Computed values

When SrNbO3 [P4/mbm] is calculated with GGA-PBE, the DOS within ~0.2 eV of EF is 0.260 states/eV per atom.

When ZrNiSi4 [R-3m] (on the lattice of TiNiSi4) is calculated with GGA-PBE, the DOS within ~0.2 eV of EF is 0.259 states/eV per atom.

When rock-salt indium(III) nitride (+2.4% (001) biaxial strain) is calculated with RPBE (remark: doubtful), the DOS within ~0.2 eV of EF is 0.038 states/eV per atom.

When NbC (niobium monocarbide) [Fm-3m] (fixed VC cell) is calculated with AM05, the DOS within ~0.2 eV of EF is 0.291 states/eV per atom and the average Fermi velocity is 9.512 10⁵ m/s.

We ran WC on the cobalt nickel silicide Co2NiSi6 [I4/mmm] (+2% axial strain in the [110] direction) and found that its DOS within ~0.2 eV of EF is 0.254 states/eV per atom.

In experiments on unstrained MnBi (low-temperature phase, NiAs type, P63/mmc), the ordered moment is 4 μB (for Mn, 10 K, neutron diffraction). When MnBi (manganese bismuth) [P63/mmc] (+2.4% biaxial (0001) strain at constant perpendicular cell length) is calculated with AM05, the DOS within ~0.2 eV of EF is 0.483 states/eV per atom, the average Fermi velocity is 5.164 10⁵ m/s, the spin polarisation in the vicinity of the Fermi level is 0.48 %, the largest on-site spin moment is 3.548 μ_B and the mean in-plane stress σ∥ (positive = tensile) is 3.223 GPa.

When the Ru-Rh compound Ru2Rh [Cmcm] (-1% (100) biaxial strain) is calculated with WC, the DOS within ~0.2 eV of EF is 0.829 states/eV per atom.

When Al3NPSb [P3m1] is calculated with DFT-LDA, the DOS within ~0.2 eV of EF is 0.237 states/eV per atom.

When CrTaCN [Pmm2] (pressure: 4 GPa) is calculated with revPBE (remark: doubtful), the DOS within ~0.2 eV of EF is 0.183 states/eV per atom and the average Fermi velocity is 2.809 10⁵ m/s.

We ran GGA-PBE on the La-Ti-Pt compound LaTiPt2 [Fm-3m] (remark: not the ground state) and found that its DOS within ~0.2 eV of EF is 1.336 states/eV per atom, its average Fermi velocity is 2.999 10⁵ m/s and its spin polarisation in the vicinity of the Fermi level is 50.77 %.

We ran GGA-PBE on SrAl2SnO6 [P4/mmm] and found that its DOS within ~0.2 eV of EF is 0.237 states/eV per atom.

We ran DFT-LDA on C40 tantalum digermanide and found that its DOS within ~0.2 eV of EF is 0.379 states/eV per atom.